Calculated properties

Q: What does TASK give for near-interfacial V_O defect containing 2 added H atoms, a-HfO2 on a-SiO2 (at a depth of 5.5 Å in amorphous HfO2 from interface 1) (remark: one site in one model; shallow levels aren't counted; the passivant doesn't stay bonded at the defect)?
A: The preferred charge state for a Fermi level at the valence band top of amorphous HfO2 is 4 e and the defect charge state with the Fermi level at the conduction band edge of amorphous HfO2 is 0.00 e.